compound; case; functional; remark; shortest bond from adsorbate Ta to surface N [Å]
Ta(NtBu)(NEt2)3 adsorbed on bare cubic TaN(100), distorted; coverage 0.43 per nm², intact; vdW-DF2; "the thin slab distorts; the surface is metastable, as it has a lower form"; 1.94